First-principles data

| Formula | System | Functional | Remark | Result |
|---|---|---|---|---|
| Ti11.7Te21.7O66.7 glass | - | r2SCAN with HSE06's shift | a learned potential made the glass | computed Tauc optical gap 3.593 eV; refractive index at 633 nm 2.259 |
| (Hf0.93Si0.07)O2 glass | - | r2SCAN+rVV10 | a learned potential made the glass | ρ 8.91 g/cm³ |
| germanium-antimony-sulfur glass (48 at.% Ge, 22 at.% Sb and 30 at.% S) | - | r2SCAN+rVV10 | a learned potential made the glass | ρ 4.681 g/cm³; Young modulus 43.773 GPa; mean number of nearest neighbours 3.217; average bond length d_avg 2.509 Å; formation energy -0.025 eV per atom |
| Si0.456C0.253N0.291:H glass (21 at.% H, density 2.176 g/cm³) | - | r²SCAN | a learned potential made the glass | εs 7.042 |
| Y16.6Hf7.8Si7.4La5.2O63 glass | - | r²SCAN | a learned potential made the glass | εs 15.824 |
| Y2O3 glass | Al replacing Y (Al_Y) | HSE | this method missed its lab check; a learned potential made the glass; only 2 of 6 sites gave a value | standard deviation over sites of the vertical charge transition level above the VBM, charge +1 to 0 0.14 eV |
| B15.3Si14Ba12O50.5N8.2 glass | - | r2SCAN with HSE06's shift | a learned potential made the glass | computed Tauc optical gap 5.600 eV; refractive index at 633 nm 1.656 |
| germanium-silicon-selenium glass (34 at.% Ge, 31 at.% Si and 35 at.% Se) | - | r2SCAN+rVV10 | a learned potential made the glass; its conductivities tend to be high | κ_min (Cahill-Pohl, 300 K) 0.52 W/mK; Cahill-Pohl minimum thermal conductivity at high temperature 0.54 W/mK; longitudinal elastic wave speed 3.88 km s⁻¹; transverse sound speed cT 2.23 km s⁻¹ |
| Al23.6Si9.5K8.3O58.6 glass | - | r2SCAN+rVV10 | a learned potential made the glass | ρ 2.510 g/cm³; Young modulus 69.485 GPa; mean cation coordination number 4.739; average bond length d_avg 2.085 Å; formation energy -3.027 eV per atom |
| germanium-tellurium-selenium glass (5 at.% Ge, 66 at.% Te and 29 at.% Se) | - | r2SCAN+rVV10 | a learned potential made the glass | ε(0) 44.1 |
| Si0.12B0.627N0.253:H glass (17 at.% H, density 1.729 g/cm³) | - | r2SCAN+rVV10 | a learned potential made the glass | pressure (p) -2.4 GPa |
| germanium-tellurium-selenium glass (44 at.% Ge, 32 at.% Te and 24 at.% Se) | - | r²SCAN | a learned potential made the glass | εs 24.589 |
| amorphous Si77Y23 oxide | - | a learned potential | - | ρ 2.847 g/cm³; number density 68.472 atoms/nm³; mean cation coordination number 4.507 |
| amorphous Al71Si16Ba8Sr5 oxide | - | r2SCAN+rVV10 | a learned potential made the glass; this method failed its lab check; its conductivities tend to be low | Allen–Feldman thermal conductivity κAF at T = 600 K 1.23 W/mK |
| amorphous Sb37Te63 | - | r2SCAN+rVV10 | a learned potential made the glass; this method failed its lab check; its conductivities tend to be low | Allen–Feldman thermal conductivity κAF at T = 600 K 0.172 W/mK |
| Zr16.3Ti10.7Hf3.8Mg3.8O65.4 glass | - | r2SCAN+rVV10 | a learned potential made the glass | ⟨Z*⟩ of Hf 5.18 e; ⟨Z*⟩ of Mg 2.28 e; ⟨Z*⟩ of O -2.54 e; ⟨Z*⟩ of Ti 4.85 e; ⟨Z*⟩ of Zr 5.30 e |